DFT results

According to r2SCAN+D3(BJ), TaNb2ReS8 [P-6m2] has a crystal density of 5.895 g/cm³, a mean NN distance of 2.446 Å, a length of lattice vector a of 3.307 Å, a lattice parameter c of 24.07 Å and a mean Re-site bond distance (CN = 6) of 2.395 Å.
At the PBEsol+SOC level, YFe2C2 [I4/mmm] (cell parameters taken from LaFe2C2) shows a density of states within about 0.2 eV of the Fermi energy of 0.667 states/eV per atom.
According to PET-OMAD-S (machine-learned potential), Mg2Cd3S4Se [Imm2] has a Hill shear modulus of 16.09 GPa, an E_VRH of 44.06 GPa, a ν_VRH of 0.369, a longitudinal wave speed c_L in a polycrystal of 4.391 km/s, a polycrystalline shear wave velocity of 2.001 km/s and an elastic-constant Debye temperature T_D of 231.2 K.
At the HSE level, EuHCl [P4/nmm] (uniaxial strain ε = +0.5% along [110]) shows a net spin moment of 2.33 μB per atom.
According to r²SCAN, ilmenite-type LiNbO3 (under uniaxial strain of +2.25% in the [1-100] direction, other dimensions fixed) (remark: doubtful) has an electron band mass of 2.62 m0.
According to N12, Pb2SnHg2Se5 [I4mm] has a mean atomic volume of 26.4 Å^3/atom.
According to PET-MAD-S 1.6 (machine-learned potential), Au5SbS4 [P-1] has a B_0 of 39 GPa.
At the HSE level, Sr4PbS5 [I4/m] shows a heat of formation of -1.96 eV/atom.